Crystal; Space group; Case; Functional; Remark; Largest local spin magnetic moment μ_spin [μB]
Cr5 K1 Se8; C2/m; -; GGA-PBEsol; doubtful: it relaxed to a cell whose proportions differ from the given one's by over 8%; 2.913
wurtzite MnTe(11-20) surface; P6_3mc; film thickness 8.9 Å; r²SCAN; not the ground state; 4.485